{"compound": "AlCu", "space_group": "P4/mmm", "system": "+2.25% biaxial strain in the (001) plane", "method": "DFT-PBEsol", "strain perpendicular to the (001) plane [%]": -2.999}
{"compound": "tetragonal Ru2Si3", "system": "+0.75% biaxial strain in the (001) plane", "method": "DFT-PBEsol", "strain perpendicular to the (001) plane [%]": -0.617}
{"compound": "Na2Mg5Sn3", "space_group": "I4/mmm", "system": "+1.5% biaxial strain in the (001) plane", "method": "DFT-PBEsol", "strain perpendicular to the (001) plane [%]": -1.932}
{"compound": "FeNiN", "space_group": "P4/mmm", "system": "+1% biaxial strain in the (001) plane", "method": "DFT-PBE", "strain perpendicular to the (001) plane [%]": -0.473}
{"compound": "LaYAl2O6", "space_group": "No. 121", "system": "-2.4% biaxial strain in the (001) plane", "method": "DFT-PBEsol", "strain perpendicular to the (001) plane [%]": 1.876}
{"compound": "Hf2TiCN2", "space_group": "No. 107", "system": "-0.5% biaxial strain in the (001) plane", "method": "DFT-PBEsol", "strain perpendicular to the (001) plane [%]": 0.197}
{"compound": "BaSr2Sn3O9", "space_group": "P4/mmm", "system": "-1.5% biaxial strain in the (001) plane", "method": "DFT-PBEsol", "strain perpendicular to the (001) plane [%]": 0.871}
{"compound": "Mn6In2CN", "space_group": "No. 123", "system": "-1.5% biaxial strain in the (001) plane", "method": "DFT-PBEsol", "strain perpendicular to the (001) plane [%]": 0.907}
{"compound": "tetragonal PbTiO3", "space_group": "No. 99", "system": "-1.5% biaxial strain in the (001) plane", "method": "DFT-PBEsol", "strain perpendicular to the (001) plane [%]": 5.428}
{"compound": "GdVO4", "space_group": "I41/amd", "system": "+1% biaxial strain in the (001) plane", "method": "DFT-PBE", "strain perpendicular to the (001) plane [%]": -0.529}
{"compound": "layered perovskite Sr2RuO4", "space_group": "No. 139", "system": "+1.6% biaxial strain in the (001) plane", "method": "DFT-PBE", "strain perpendicular to the (001) plane [%]": -1.192}
{"compound": "Cs3BrI2", "space_group": "No. 139", "system": "-1.5% biaxial strain in the (001) plane", "method": "DFT-PBEsol", "strain perpendicular to the (001) plane [%]": 0.319}
{"compound": "Ag2InN2I", "space_group": "I-4m2", "system": "+0.5% biaxial strain in the (001) plane", "method": "DFT-PBEsol", "strain perpendicular to the (001) plane [%]": -0.497}
{"compound": "Ba2ScNbO6", "space_group": "No. 123", "system": "-2% biaxial strain in the (001) plane", "method": "DFT-PBEsol", "strain perpendicular to the (001) plane [%]": 1.331}
{"compound": "Sr2ZrVO6", "space_group": "P4/mmm", "system": "+4.5% biaxial strain in the (001) plane", "method": "DFT-PBE", "strain perpendicular to the (001) plane [%]": -2.305}
{"compound": "YSc2GaN4", "space_group": "No. 123", "system": "+1.5% biaxial strain in the (001) plane", "method": "DFT-PBE", "strain perpendicular to the (001) plane [%]": -0.994}